{"formula": "(100)-oriented CuCo7 surface", "sg": "Imm2, No. 44", "case": "d_slab = 4.9 Å", "xc": "DFT (LDA)", "computed band gap [eV]": 0.0}
{"formula": "RbBrF", "sg": "Fmmm", "xc": "hybrid DFT (HSE06)", "computed band gap [eV]": 3.7}
{"formula": "Ga2Ni4Zr3HfSb2", "sg": "C2, No. 5", "xc": "DFT (r2SCAN)", "computed band gap [eV]": 0.6}
{"formula": "AgCuAuI4", "sg": "C2", "xc": "hybrid DFT (HSE06)", "computed band gap [eV]": 0.0}
{"formula": "Cd2SnO4", "sg": "Pbam", "xc": "r2SCAN+rVV10", "computed band gap [eV]": 1.1}
{"formula": "MgPdF4", "case": "(010) film, about 13 Å thick ({110} on the underlying tetragonal axes), with Br for the outermost F", "xc": "hybrid DFT (HSE06)", "computed band gap [eV]": 0.0}
{"formula": "D019 Ir3W", "xc": "HSEsol", "computed band gap [eV]": 0.0}
{"formula": "(10-10)-oriented AlPt2Y3Mg3 surface", "sg": "P-62m, No. 189", "case": "d_slab = 12.9 Å", "xc": "HISS+SOC", "computed band gap [eV]": 0.0}
{"formula": "V2Ni13", "sg": "P-1", "case": "(010) surface, 11.4 Å film", "xc": "HISS", "computed band gap [eV]": 0.0}
{"formula": "(100)-oriented Ag2Au5Pd2 surface", "sg": "C2/m, No. 12", "case": "d_slab = 8.5 Å", "xc": "hybrid DFT (HSE06)", "computed band gap [eV]": 0.0}
{"formula": "GaIn4As2N3", "sg": "C2/m, No. 12", "xc": "hybrid DFT (HSE06)", "computed band gap [eV]": 0.0}
{"formula": "CuTiZr", "case": "film, in (110) orientation,, thickness ≈ 9 Å, Au substituted for the outermost Cu", "xc": "HISS", "computed band gap [eV]": 0.0}